YAuGe(11-20) surface in P63mc (4.4-Å-thick slab) was studied in GGA-PBEsol, where its electron work function equals 4.12 eV.

A sheet of NiTiCl6 in R3 (1 layer) was studied in rev-vdW-DF2, where its nearest-neighbor distance averaged over all atoms equals 2.355 Å, its separation of the outermost nuclei along the surface normal equals 2.715 Å and its unit-cell edge length a equals 5.991 Å.

K2ZnS2O6 in R-3m was studied in GGA-PBEsol (remark: doubtful), where its mh* (harmonic average over directions) equals 6.336 m₀.

Within PBE+D3(BJ), GeSi2N4(010) surface in P21/m (7.4-Å-thick slab) is found to have an E_vac − E_VBM of 5.84 eV.

Within MACE-MPA-0 (machine-learned potential), ordered In0.8Ga0.2Te in C2/m is found to have a minimum optical phonon frequency ω_min at the Γ point (imaginary modes negative) of 41.61 cm^-1.

TiGeSi(010) surface in P21/c (4.9-Å-thick slab) was studied in GGA-PBEsol, where its DOS near EF (about ±0.2 eV) equals 0.651 states/eV per atom.

manganese bismuth(10-10) surface in P63/mmc (7.5-Å-thick slab) was studied in GGA-PBEsol, where its magnetic moment equals 1.83 μ_B/atom.

GeSiN2O(001) surface in P21 (19.3-Å-thick slab) was studied in revPBE, where its electron affinity χ equals 3.32 eV.

An atomically thin sheet of SrSnO2 was studied in BLYP (remark: doubtful), where its E_vac − E_VBM equals 0.65 eV.

CdI2-type magnesium bromide was studied in HSE06@PBE, where its calculated bandgap energy equals 5.55 eV. In the lab, it shows a band gap of 8.2 eV.

Within GGA-PBEsol, Ba substituting for K in K2MnS2 in Ibam (25% Ba) is found to have a total spin moment ms of the cell of 9 μB and a maximum site-projected spin moment of 3.693 μB.

Within r²SCAN+SOC, PtPdSi2 in Pmc21 is found to have a DOS near EF (about ±0.2 eV) of 0.234 states/eV per atom.